DFT results

formula & case & theory & remark & log10(net TOF / s⁻¹) at 150 °C, without competing reactions & log10(net TOF / s⁻¹) at 250 °C, without competing reactions & log10(net TOF / s⁻¹) at 350 °C, without competing reactions \\
\hline
a-SiO$_2$ (4.1 OH/nm²) & reaction O-H* + HfCp2Cl2 → O-Hf(C5H5)2Cl* + HCl (HfCp2Cl2 = dichlorobis(cyclopentadienyl)hafnium) at a full inhibitor layer of acetic acid (bound by AcOH + OH* → C2H3O2* + H2O; 3.4 per nm²), less one molecule per cell,, in-plane cell area 1.45 nm², pressure of the gas 10 Pa & transition-state theory on HSE06-D3(BJ)//r2SCAN+rVV10 & not checked against measurements; an unconfirmed saddle; one patch of a glass that a learned potential made; the separated products may be too high; the slab has a lower form; with estimated vibrations & -2.4 & -2.4 & -2.4 \\